First-principles data

wurtzite gallium nitride, (Li_Ga + Sn_Ga) complex, charge -1, atom: Li with 4 N at 2.00 to 2.05 Å, part of the defect by PBEsol ΔSCF on r2SCAN geometries (remark: such values missed their lab check, which had only other elements) -> Li 1s core-level binding energy shift relative to substitutional Li on the Ga site in charge state -2 0.41 eV
α-germanium, (Al_Ge + Li_i) complex, at the measured lattice, charge 0, atom: Li with 1 Al at 2.55 Å and 9 Ge at 2.55 to 2.87 Å, part of the defect by r2SCAN ΔSCF (remark: such values missed their lab check, which had only other elements; one k-point can split like atoms by about 0.3 eV) -> Li 1s binding energy minus that of interstitial lithium in charge state +1 -0.39 eV, initial-state Li 1s binding-energy shift with respect to the Li interstitial with charge +1 -0.36 eV, core-hole screening contribution to the Li 1s binding-energy shift with respect to the lithium interstitial with charge +1 -0.03 eV